## NaLaHf2O6 (Amm2)
DFT-PBEsol results
remark: doubtful: it includes the strain energy of another functional's geometry
E_f: -3.3 eV/atom

## Ta4WZr2C7 (Cm)
AM05 results
remark: doubtful: it includes the strain energy of another functional's geometry
E_f: -0.6 eV/atom

## WC3O8 (C2)
DFT-PBE results
E_f: -1.0 eV/atom

## CoRhAl2 (P4/mmm)
PET-OMat-S (machine-learned potential) results
E_f: -0.8 eV/atom

## Rb2InScSe4 (I-42m)
AM05 results
E_f: -1.3 eV/atom

## PbCdTe2 (C2/m)
DFT-PBEsol results
E_f: -0.3 eV/atom

## CuInCl4 (P2/m)
r2SCAN+D4 results
E_f: -1.1 eV/atom

## Li2Mn3VO8 (C2/m)
DFT-PBE results
E_f: -2.0 eV/atom

## Ga5P2As3 (Imm2)
PBEsol+D3(BJ) results
remark: doubtful: it includes the strain energy of another functional's geometry
E_f: -0.3 eV/atom

## ordered Hf0.375Ti0.625Si (Pm)
PET-MAD-S 1.6 (machine-learned potential) results
E_f: -0.8 eV/atom

## ordered MoS1.5Se0.5 (P-3m1)
DFT-PBE results
remark: doubtful: it includes the strain energy of another functional's geometry
E_f: -0.9 eV/atom

## Y2SSe2 (P-6m2)
SCAN results
E_f: -2.0 eV/atom

## RbNaBeF4 (P63)
DFT-r2SCAN results
E_f: -3.3 eV/atom

## MgCdZn4O6 (P3m1)
MACE-MPA-0 (machine-learned potential) results
E_f: -1.7 eV/atom

## InGa2As3 (Pm), Pm order with 44% unlike pairs
DFT (LDA) results
E_f: -0.3 eV/atom

## MgGe2SnO5 (P3m1)
rVV10 results
E_f: -1.5 eV/atom